Calculated properties

r2SCAN meta-GGA predicts that YPt2Ge2 (I4/mmm, #139) has a density of 11.21 g/cm³, a mean distance to the nearest neighbour of 2.630 Å, a lattice constant a of 4.332 Å, a lattice constant c of 9.857 Å and a mean distance from the Pt site to its 4 nearest neighbours of 2.499 Å.
r2SCAN meta-GGA predicts that Pt4Pd5Au3 (Cm, #8) has a density of 16.86 g/cm³, a mean distance to the nearest neighbour of 2.776 Å, a lattice constant a of 9.656 Å, a lattice constant b of 5.583 Å, a lattice constant c of 6.953 Å and a β of the conventional cell of 90.17 °.
r2SCAN meta-GGA gives Ba2SrCaAu (P4/mmm, #123) a density of 3.991 g/cm³, a mean distance to the nearest neighbour of 3.365 Å, a lattice constant a of 6.469 Å, a lattice constant c of 5.957 Å and a mean distance from the Au site to its 6 nearest neighbours of 3.149 Å.
r2SCAN meta-GGA predicts that MgZnCd2Te2Se2 (Cm) has a density of 5.070 g/cm³, a mean distance to the nearest neighbour of 2.599 Å, a lattice constant a of 14.63 Å, a lattice constant b of 4.368 Å, a lattice constant c of 7.581 Å and a β of the conventional cell of 100.2 °.